Calculated properties

| Crystal | Symmetry | System | Method | d_min(H-Si) [angstrom] | d_min(H-Ni) [angstrom] | Distance between the H atom and the closest Si site of the perfect lattice [angstrom] | H jump distance [angstrom] |
|---|---|---|---|---|---|---|---|
| NiSi₂ (nickel silicide) | Fm3̄m | hydrogen hopping between interstitial positions, H surrounded by 2 Si and 2 Ni at the rate-determining saddle point for three-dimensional diffusion | DFT-r2SCAN | 1.63 | 1.86 | 1.35 | 0.69 |